Calculated properties

* amorphous InGaZnO_x (In/Ga/Zn molar ratio 3/1/1), O atom (bonded to 2 In and 1 Ga; 3.14 Å from the defect) at interstitial H (charge +1; as a hydroxyl; nearest metals Ga at 2.6 Å, In at 2.6 Å, In at 2.6 Å, In at 3.0 Å and Zn at 3.2 Å): HSE06 on r2SCAN geometries (remark: such values missed their lab check; a learned potential made the glass) quadrupole coupling C_Q of ¹⁷O 5.45 MHz
* amorphous In-Ga oxide (In:Ga = 1:5), O atom (neighbours Ga at 1.87 Å (which has 4 O), Ga at 2.01 Å (5 O), Ga at 2.09 Å (5 O), In at 2.34 Å (6 O); 2.43 Å from the defect) at interstitial H (charge -1; as H on metal; nearest metals Ga at 1.7 Å, In at 2.3 Å, Ga at 2.5 Å, In at 2.8 Å and In at 3.1 Å): HSE06 on r2SCAN geometries (remark: such values missed their lab check; a learned potential made the glass; usually not the lowest form at this charge) quadrupole coupling C_Q of ¹⁷O -2.38 MHz, field-gradient asymmetry η 0.14
* non-crystalline Ga₂O₃, O atom (bonded to 3 Ga; 3.29 Å from the defect) (the higher in coupling of 2 such) at interstitial H (charge -1; as a hydroxyl; nearest metals Ga at 2.2 Å, Ga at 2.7 Å, Ga at 3.0 Å, Ga at 3.2 Å and Ga at 3.3 Å): r2SCAN meta-GGA (remark: such values missed their lab check; a learned potential made the glass; metals trap two of the electrons, and in HSE06 such forms are almost never as stable as charge +1; includes a lasting rearrangement of the glass) quadrupole coupling C_Q of ¹⁷O 6.62 MHz, field-gradient asymmetry η 0.36
* low-density amorphous InGaZnO₄ (5.53 g/cm³), O atom (bonded to 2 In and 1 Zn at 1.97 to 2.09 Å), defect-free, quenched sample 7: HSE06 on r2SCAN geometries (remark: such values missed their lab check; a learned potential made the glass) quadrupole coupling C_Q of ¹⁷O 5.24 MHz
* amorphous InGaZnO_x (In/Ga/Zn molar ratio 3/1/2), O atom (bonded to 2 In, 1 Ga and 1 Zn at 1.92 to 2.12 Å), defect-free, quenched sample 7: LAK on r2SCAN geometries (remark: such values missed their lab check; a learned potential made the glass) quadrupole coupling C_Q of ¹⁷O -1.04 MHz
* amorphous In-Ga oxide (In:Ga = 3:1), O atom (bonded to 2 In and 1 Ga; 2.89 Å from the defect) (the higher in coupling of 2 such) at an O vacancy holding one H (charge -1; as H on metal; the missing O was bonded to 1 In and 2 Ga; nearest metals Ga at 1.8 Å, In at 2.0 Å, Ga at 2.7 Å, Ga at 3.0 Å and Ga at 3.5 Å): HSE06 on r2SCAN geometries (remark: such values missed their lab check; a learned potential made the glass; it may ionize in a larger cell; metals trap two of the electrons, and in HSE06 such forms are almost never as stable as charge +1; the sign means little, as η is near 1) quadrupole coupling C_Q of ¹⁷O -4.82 MHz
* amorphous In-Zn oxide (In:Zn = 1:3), O atom (neighbours Zn at 1.88 Å (which has 3 O), Zn at 1.94 Å (3 O), Zn at 1.94 Å (4 O), Zn at 2.07 Å (5 O); 2.75 Å from the defect) at an O vacancy holding one H (charge +1; as H on metal; the missing O was bonded to 2 In and 1 Zn; nearest metals Zn at 1.8 Å, In at 2.1 Å, Zn at 2.7 Å, In at 2.7 Å and Zn at 2.9 Å): r2SCAN meta-GGA (remark: such values missed their lab check; a learned potential made the glass; includes a lasting rearrangement of the glass) quadrupole coupling C_Q of ¹⁷O 3.14 MHz, field-gradient asymmetry η 0.48
* amorphous In-Ga-Zn oxide (In:Ga:Zn = 1:1:4), O atom (bonded to 4 Zn; 3.60 Å from the defect) at interstitial H (charge +1; as a hydroxyl; nearest metals Ga at 2.5 Å, Zn at 2.5 Å, Zn at 2.5 Å, Zn at 2.6 Å and Zn at 2.9 Å): r2SCAN meta-GGA (remark: such values missed their lab check; a learned potential made the glass) quadrupole coupling C_Q of ¹⁷O 1.29 MHz, field-gradient asymmetry η 0.65
* amorphous InGaZnO_x (In/Ga/Zn molar ratio 1/1/2), O atom (bonded to 1 In and 3 Zn; 2.96 Å from the defect) at interstitial H (charge -1; as H on metal; nearest metals Zn at 1.7 Å, Zn at 1.8 Å, Ga at 2.2 Å, Zn at 2.9 Å and Zn at 3.1 Å): HSE06 on r2SCAN geometries (remark: such values missed their lab check; a learned potential made the glass; usually not the lowest form at this charge; includes a lasting rearrangement of the glass) quadrupole coupling C_Q of ¹⁷O -1.73 MHz
* amorphous indium-zinc oxide (2:1 In:Zn), O atom (bonded to 2 In and 1 Zn at 1.99 to 2.11 Å), defect-free, quenched sample 2: HSE06 on r2SCAN geometries (remark: such values missed their lab check; a learned potential made the glass) quadrupole coupling C_Q of ¹⁷O 5.60 MHz
* amorphous InGaZnO_x (In/Ga/Zn molar ratio 10/1/1), O atom (bonded to 2 In and 1 Ga; 3.80 Å from the defect) at an O vacancy holding two H (charge +2; as one H on metal and a hydroxyl; the missing O was bonded to 4 In; nearest metals In at 2.1 Å, In at 2.2 Å, In at 2.3 Å, In at 2.3 Å and In at 3.4 Å): LAK on r2SCAN geometries (remark: such values missed their lab check; a learned potential made the glass; the sign means little, as η is near 1) quadrupole coupling C_Q of ¹⁷O -3.63 MHz
* amorphous indium-zinc oxide (1:1 In:Zn), O atom (bonded to 4 In; 2.57 Å from the defect) at an O vacancy holding two H (charge 0; as two H on metals; the missing O was bonded to 4 In; nearest metals In at 2.1 Å, In at 2.1 Å, In at 2.3 Å, In at 2.5 Å and In at 3.5 Å): LAK on r2SCAN geometries (remark: such values missed their lab check; a learned potential made the glass; includes a lasting rearrangement of the glass) quadrupole coupling C_Q of ¹⁷O 1.32 MHz
* amorphous indium-zinc oxide (1:5 In:Zn), O atom (bonded to 1 In and 3 Zn; 3.00 Å from the defect) at an O vacancy holding one H (charge +1; as H on metal; the missing O was bonded to 3 In; nearest metals In at 2.1 Å, In at 2.2 Å, In at 2.9 Å, In at 3.5 Å and Zn at 3.6 Å): LAK on r2SCAN geometries (remark: such values missed their lab check; a learned potential made the glass) quadrupole coupling C_Q of ¹⁷O 1.54 MHz
* amorphous indium-gallium oxide (1:2 In:Ga), O atom (bonded to 1 In and 2 Ga; 3.22 Å from the defect) (the higher in coupling of 2 such) at an O vacancy holding one H (charge +1; as H on metal; the missing O was bonded to 1 In and 2 Ga; nearest metals Ga at 1.9 Å, Ga at 2.0 Å, In at 2.3 Å, In at 3.3 Å and Ga at 3.5 Å): r2SCAN meta-GGA (remark: such values missed their lab check; a learned potential made the glass) quadrupole coupling C_Q of ¹⁷O 4.58 MHz, field-gradient asymmetry η 0.73
* amorphous In-Ga-Zn oxide (In:Ga:Zn = 1:3:2), O atom (bonded to 3 Ga and 1 Zn at 1.92 to 2.16 Å), defect-free, quenched sample 5: LAK on r2SCAN geometries (remark: such values missed their lab check; a learned potential made the glass) quadrupole coupling C_Q of ¹⁷O 2.72 MHz
* amorphous gallium-zinc oxide (5:1 Ga:Zn), O atom (bonded to 3 Ga and 1 Zn at 1.87 to 2.18 Å), defect-free, quenched sample 1: LAK on r2SCAN geometries (remark: such values missed their lab check; a learned potential made the glass) quadrupole coupling C_Q of ¹⁷O 2.42 MHz
* amorphous InGaZnO_x (In/Ga/Zn molar ratio 4/2/3), O atom (bonded to 3 In and 1 Zn at 2.08 to 2.21 Å), defect-free, quenched sample 4: r2SCAN with semicore states (remark: such values missed their lab check; a learned potential made the glass) quadrupole coupling C_Q of ¹⁷O 1.99 MHz
* amorphous InGaZnO_x (In/Ga/Zn molar ratio 2/2/1), O atom (bonded to 1 In, 2 Ga and 1 Zn; 3.29 Å from the defect) at interstitial H (charge -1; as a hydroxyl; nearest metals Ga at 2.6 Å, In at 2.6 Å, Ga at 2.6 Å, In at 2.7 Å and Ga at 3.1 Å): r2SCAN meta-GGA (remark: such values missed their lab check; a learned potential made the glass; it may ionize in a larger cell; metals trap two of the electrons, and in HSE06 such forms are almost never as stable as charge +1) quadrupole coupling C_Q of ¹⁷O 3.69 MHz, field-gradient asymmetry η 0.84
* amorphous InGaZnO_x (In/Ga/Zn molar ratio 1/3/6), O atom (bonded to 1 Ga and 3 Zn at 1.87 to 2.03 Å), defect-free, quenched sample 4: HSE06 on r2SCAN geometries (remark: such values missed their lab check; a learned potential made the glass) quadrupole coupling C_Q of ¹⁷O -1.38 MHz
* amorphous indium-gallium oxide (1:1 In:Ga), O atom (bonded to 2 In and 1 Ga; 3.86 Å from the defect) at interstitial H (charge -1; as a hydroxyl; nearest metals Ga at 2.3 Å, In at 2.5 Å, In at 2.7 Å, In at 2.7 Å and In at 2.9 Å): HSE06 on r2SCAN geometries (remark: such values missed their lab check; a learned potential made the glass; metals trap two of the electrons, and in HSE06 such forms are almost never as stable as charge +1) quadrupole coupling C_Q of ¹⁷O 5.54 MHz
* amorphous indium-zinc oxide (5:1 In:Zn), O atom (bonded to 4 In; to 5 In without the defect; 3.57 Å from the defect) at an O vacancy (charge 0; the missing O was bonded to 3 In and 1 Zn; nearest metals In at 1.8 Å, Zn at 2.4 Å, In at 2.6 Å, In at 2.7 Å and In at 3.0 Å): LAK on r2SCAN geometries (remark: such values missed their lab check; a learned potential made the glass; it may ionize in a larger cell) quadrupole coupling C_Q of ¹⁷O -1.70 MHz
* non-crystalline In₂O₃, O atom (bonded to 4 In; 3.62 Å from the defect) at interstitial H (charge -1; as a hydroxyl; nearest metals In at 2.7 Å, In at 2.9 Å, In at 2.9 Å, In at 3.0 Å and In at 3.2 Å): LAK on r2SCAN geometries (remark: such values missed their lab check; a learned potential made the glass; the structure isn't a minimum in HSE06; it may ionize in a larger cell; metals trap two of the electrons, and in HSE06 such forms are almost never as stable as charge +1; includes a lasting rearrangement of the glass) quadrupole coupling C_Q of ¹⁷O 1.88 MHz
* amorphous InGaZnO_x (In/Ga/Zn molar ratio 1/2/1), O atom (bonded to 1 In, 1 Ga and 2 Zn at 1.95 to 2.15 Å), defect-free, quenched sample 3: r2SCAN with semicore states (remark: such values missed their lab check; a learned potential made the glass) quadrupole coupling C_Q of ¹⁷O 2.32 MHz
* amorphous gallium-zinc oxide (1:2 Ga:Zn), O atom (bonded to 2 Ga and 2 Zn; 3.09 Å from the defect) at an O vacancy holding one H (charge +1; as H on metal; the missing O was bonded to 2 Ga and 1 Zn; nearest metals Ga at 1.8 Å, Zn at 1.9 Å, Zn at 2.5 Å, Ga at 3.2 Å and Zn at 3.6 Å): HSE06 on r2SCAN geometries (remark: such values missed their lab check; a learned potential made the glass; includes a lasting rearrangement of the glass) quadrupole coupling C_Q of ¹⁷O 1.67 MHz
* amorphous InGaZnO_x (In/Ga/Zn molar ratio 2/1/1), O atom (bonded to 1 In and 2 Ga at 1.83 to 2.12 Å), defect-free, quenched sample 2: LAK on r2SCAN geometries (remark: such values missed their lab check; a learned potential made the glass) quadrupole coupling C_Q of ¹⁷O 3.62 MHz